Simulation summary

Q: What does G0W0@r2SCAN give for KNi3S3 (P6_3/m)?
A: The electron λ_inel (5 eV, G₀W₀) is 1.2 nm, the G0W0 quasiparticle lifetime of holes 2 eV below the Fermi level is 3.3 fs and the hole IMFP at 2 eV (G0W0) is 0.2 nm.

Task: estimate the G0W0@r2SCAN result for NaNi3S3 (P63/m).
Answer: electron λ_inel (5 eV, G₀W₀) 1.2 nm, G0W0 quasiparticle lifetime of holes 2 eV below the Fermi level 3.9 fs and hole IMFP at 2 eV (G0W0) 0.3 nm

Q: What does G0W0@r2SCAN give for LiZn3Se4 (I-42m)?
A: The electron λ_inel (5 eV, G₀W₀) is 1.7 nm, the G0W0 quasiparticle lifetime of holes 2 eV below the Fermi level is 0.7 fs and the hole IMFP at 2 eV (G0W0) is 0.223 nm.

Task: estimate the G0W0@r2SCAN result for Cu2PSe3 (Imm2).
Answer: electron λ_inel (5 eV, G₀W₀) 1.5 nm, G0W0 quasiparticle lifetime of holes 2 eV below the Fermi level 2.3 fs and hole IMFP at 2 eV (G0W0) 0.2 nm